{"formula": "Pd adatom on the Pd-terminated (11-20) surface of Fe2P-type Pd2Si", "case": "ideal cut, lowest-energy termination", "xc": "PBEsol + transition-state theory with r²SCAN vibrations", "remark": "the same calculation in r2SCAN missed its lab check on pure metals' adatoms; the vibrations may not be converged with the k-points; a lower path may exist; this ideal face wouldn't be stable in equilibrium; the crystal distorts easily, so it may depend on the cell; may be far off, as the crystal is nearly unstable; an unusually small prefactor, for which the harmonic approximation is untested", "log10 of the defect diffusion coefficient in cm²/s at 300 °C perpendicular to [001]": -15.1}
{"formula": "ZrO2", "sg": "Pca21", "case": "sodium on the zirconium site (Na_{Zr})", "xc": "r²SCAN with HSE06 band edges", "remark": "a further charge may be stable", "highest stable defect charge state [e]": 0.00, "lowest stable net charge [e]": -3}
{"formula": "dissociative electron ionisation of isolated GeF4(OH2) (products: GeF4, H2O⁺, 2 e⁻)", "xc": "PBE0-D3(BJ)//ωB97X-D3(BJ)", "remark": "not checked against measurements", "thermodynamic threshold (T = 0 K) [eV]": 12.68}
{"formula": "amorphous In-Ga-O with In:Ga = 1:5", "case": "O atom (bonded to 3 Ga; 2.89 Å from the defect) at interstitial H (charge -1; as a hydroxyl; nearest metals Ga at 2.5 Å, Ga at 2.5 Å, Ga at 2.7 Å, Ga at 3.0 Å and Ga at 3.1 Å)", "xc": "LAK on r²SCAN geometries", "remark": "such values missed their lab check; a learned potential made the glass; metals trap two of the electrons, and in HSE06 such forms are almost never as stable as charge +1; includes a lasting rearrangement of the glass", "nuclear quadrupole coupling constant C_Q of ¹⁷O [MHz]": 6.26}
{"formula": "reaction 1/2 [NiCl2]2(g) + Si3H8(g) → NiSi2(s) + SiCl2(g) + 4 H2(g)", "xc": "ωB97M-V with measured sublimation enthalpies and rev-vdW-DF2's formation energy of the solid", "remark": "this method missed its lab check", "Δ_rH(298 K) [eV]": -2.38}
{"formula": "layered hexagonal (held flat) GaN with Mg on 2.08% of the cation sites and O on 2.08% of the anion sites", "case": "stress-free, one quasi-random Ga47MgN47O cell", "xc": "r²SCAN+rVV10", "V per cation [Å^3]": 22.21, "c/a": 1.421}
{"formula": "bare Ge(100), with buckled dimers (p(2×2))", "case": "AsH3 adsorbed, 1.28 nm² cell", "xc": "rev-vdW-DF2//r²SCAN+rVV10", "remark": "this method missed its lab check on desorption", "molecular adsorption energy (negative if bound) [eV]": -0.62}
{"formula": "La,Si-codoped polar orthorhombic (Pca2_1) ZrO2 with La on 6.25% and Si on 3.12% of the cation sites and compensating vacancies on 1.56% of the O sites", "case": "stress-free, one quasi-random Zr29La2SiO63 cell, lowest unconstrained path found for polarization reversal in 32 formula units", "xc": "GGA-PBEsol", "remark": "not checked against measurements; its saddle is one of uniform reversal", "switching barrier E_b [meV per formula unit]": 25.6}
{"formula": "pristine molybdenum (110) substrate", "case": "C atom (in C2H5; bonded to 3 H and C, and to Mo of the surface) of the adsorbed product of the step ZnEt2 → ZnEt* + Et*, coverage 0.89 per nm²", "xc": "r²SCAN+rVV10", "remark": "the product may have lower forms", "shortest C-H bond distance [Å]": 1.09, "longest C–H bond length [Å]": 1.15, "C–C bond length [Å]": 1.52, "length of the C-Mo bond to the substrate [Å]": 2.52, "z coordinate relative to the highest non-hydrogen atom of the slab without adsorbate [Å]": 2.6}
{"formula": "amorphous InGaZnO4 (cooled at 3 K/ps)", "case": "O atom (bonded to 2 In and 1 Zn; 3.79 Å from the defect) at an O vacancy holding one H (charge -1; as H on metal; the missing O was bonded to 2 Ga and 2 Zn; nearest metals Zn at 1.3 Å, Zn at 1.6 Å, Ga at 2.3 Å, In at 2.8 Å and Ga at 3.2 Å)", "xc": "r²SCAN", "remark": "such values missed their lab check; a learned potential made the glass; it may ionize in a larger cell; metals trap two of the electrons, and in HSE06 such forms are almost never as stable as charge +1", "nuclear quadrupole coupling constant C_Q of ¹⁷O [MHz]": 4.74, "electric field gradient asymmetry parameter": 0.84}
{"formula": "amorphous multicomponent oxide with In, Ga and Zn cations in a mole ratio of 5:1:3", "case": "O atom (bonded to 4 In; 3.91 Å from the defect) at an O vacancy holding one H (charge +1; as H on metal; the missing O was bonded to 3 In and 1 Ga; nearest metals Ga at 1.8 Å, In at 2.2 Å, In at 2.3 Å, In at 2.3 Å and In at 3.4 Å)", "xc": "LAK on r²SCAN geometries", "remark": "such values missed their lab check; a learned potential made the glass", "nuclear quadrupole coupling constant C_Q of ¹⁷O [MHz]": 2.54}
{"formula": "V at an Ta site in a-Ta4N5", "case": "mean over sites", "xc": "r²SCAN", "remark": "not checked against measurements; a learned potential made the glass; sites were chosen for an easy hop of the host's atom", "ΔE‡ for the hop into a neighboring Ta vacancy [eV]": 0.58}